Simulation summary

non-crystalline InGaZnO4, O atom (bonded to 1 In, 1 Ga and 2 Zn; to 1 In, 1 Ga and 1 Zn without the defect; 2.80 Å from the defect) at interstitial H (charge -1; as a hydroxyl; nearest metals Ga at 2.4 Å, Ga at 2.6 Å, Zn at 2.9 Å, In at 2.9 Å and Zn at 3.0 Å); LAK on r²SCAN geometries (remark: such values missed their lab check; a learned potential made the glass; it may ionize in a larger cell; metals trap two of the electrons, and in HSE06 such forms are almost never as stable as charge +1; includes a lasting rearrangement of the glass); oxygen-17 quadrupolar coupling C_Q: 2.52 MHz